Calculated properties

Crystal; Theory; Remark; Result
HfRu(100) deposited on FeAl3Si2(001); r2SCAN+rVV10; -; "separation work 4.78 J/m²; smallest cross-interface atomic separation 2.38 Å; work function of HfRu minus that of FeAl3Si2 -0.633 eV"
Nb2Se3(10-1) deposited on CaF2(111); r2SCAN+rVV10; -; "smallest cross-interface atomic separation 2.23 Å; interface dipole barrier 0.824 eV"
ScPtSb(110) deposited on InAs(110); r2SCAN+rVV10; -; "separation work 1.69 J/m²; smallest cross-interface atomic separation 2.59 Å; interface dipole barrier 0.0392 eV"
SiO2 with a CuZn metal gate; r2SCAN; a learned potential made the glass; "metal gate effective work function 4.15 eV; vacuum work function of the electrode cleaved from the insulator 4.42 eV; unrelaxed work of separation 0.240 J/m²"
In2Ge2O7(110) deposited on Y2Si2O7(110); r2SCAN+rVV10; -; "separation work 2.40 J/m²; smallest cross-interface atomic separation 2.20 Å; interface dipole barrier 1.43 eV"
La/InP(110); r2SCAN; -; interface energy per unit area -3.66 J/m²
Zr2N2S(0001) deposited on InSb(110), lattice match 2; r2SCAN+rVV10; -; "separation work 0.473 J/m²; smallest cross-interface atomic separation 2.29 Å; interface dipole barrier -0.0295 eV"
R-3m MgCN2(01-12) on P4/nmm AgLaOS(102); r2SCAN+rVV10; -; "separation work 0.587 J/m²; smallest cross-interface atomic separation 2.03 Å; interface dipole barrier -0.114 eV"